{"formula": "As3 La2 Mn1 Pd4", "sg": "P-4m2, tetragonal", "xc": "r2SCAN meta-GGA", "Mn quadrupolar coupling constant C_Q (absolute value) [MHz]": 11.0, "highest-frequency Mn NQR line [MHz]": 3.31}
{"formula": "Sr2CuAu4Ga3", "sg": "P-4m2", "xc": "r2SCAN meta-GGA", "Cu quadrupolar coupling constant C_Q (absolute value) [MHz]": 11.6, "highest-frequency Cu NQR line [MHz]": 5.82}
{"formula": "Co1 Pt1 Sc2", "sg": "P4/mmm, tetragonal", "xc": "r2SCAN meta-GGA", "Co quadrupolar coupling constant C_Q (absolute value) [MHz]": 15.8, "highest-frequency Co NQR line [MHz]": 3.39}
{"formula": "Cl1 In1 S1", "sg": "P2_1/c, monoclinic", "xc": "r2SCAN+rVV10", "S quadrupolar coupling constant C_Q (absolute value) [MHz]": 9.99, "highest-frequency S NQR line [MHz]": 5.18, "electric field gradient (EFG) V_zz at chlorine nuclei [×10²¹ V/m²]": -3.56, "quadrupole asymmetry parameter for chlorine": 0.94, "Cl quadrupolar coupling constant C_Q (absolute value) [MHz]": 7.03, "highest-frequency Cl NQR line [MHz]": 4.00}
{"formula": "Nb2V2Mo3", "sg": "C2/m", "xc": "r2SCAN meta-GGA", "V quadrupolar coupling constant C_Q (absolute value) [MHz]": 0.918, "highest-frequency V NQR line [MHz]": 0.188}
{"formula": "Cl1 Cs1 Pa1 Se2", "sg": "P2_1/m, monoclinic", "xc": "r2SCAN+rVV10", "Cl quadrupolar coupling constant C_Q (absolute value) [MHz]": 6.31, "highest-frequency Cl NQR line [MHz]": 3.34}
{"formula": "Li1 Na3 Ni1 O6 Se1", "sg": "C2, monoclinic", "xc": "r2SCAN+U", "Ni quadrupolar coupling constant C_Q (absolute value) [MHz]": 2.62, "highest-frequency Ni NQR line [MHz]": 1.33, "electric field gradient (EFG) V_zz at selenium nuclei [×10²¹ V/m²]": -1.47, "quadrupole asymmetry parameter for selenium": 0.37}
{"formula": "Ga2SBr2", "sg": "P21/m", "xc": "r2SCAN+rVV10", "S quadrupolar coupling constant C_Q (absolute value) [MHz]": 21.8, "highest-frequency S NQR line [MHz]": 11.3}